With r2SCAN+rVV10, we obtain for hexagonal Y6CuBi2 (space group P-62m) a volume per atom of 28.1 Å^3/atom. Calculations on tetragonal Hf8In (space group I4/mmm) with r²SCAN yield a volume per atom of 22.2 Å^3/atom.